{"formula": "zinc-blende ZnS", "sg": "F-43m", "xc": "GW (G0W0 from PBE)", "calculated band gap [eV]": 3.39, "experimental value": "band gap 3.67 eV (cubic, 298 K)"}
{"formula": "tetragonal NiAl", "sg": "#123", "case": "constrained to the TiAl lattice", "xc": "DFT (PBEsol)", "lowest optical phonon at the zone centre (negative if imaginary) [cm⁻¹]": 46.23}
{"formula": "tetragonal TiIrAl", "sg": "#107", "xc": "DFT (PBEsol)", "energy of formation [eV/atom]": -0.73}
{"formula": "B2 ScMg", "sg": "Pm-3m", "xc": "rVV10", "volume [Å³/atom]": 22.9}